DFT results

At the DFT-PBEsol level, Se at the F position (site 3 of 5) in TaSrF7 (No. 11) (1/28 substitution) shows a net spin magnetization integrated over the cell of 1 μB and a highest spin moment of any atom of 0.632 μB.

At the DFT-PBEsol level, Ti4AuN3 (P63/mmc) shows a density of states within about 0.4 eV of the Fermi energy of 0.445 states/eV per atom.